DFT-HSE06 gives tetragonal PtCo2Ir (100) in P4/nmm (3.7 Å thick film) a work function of 4.83 eV.

DFT-r2SCAN gives tetragonal RuTi2Si2 (100) in P4/mbm (9.2 Å thick film) a surface energy of 2.40 J/m2.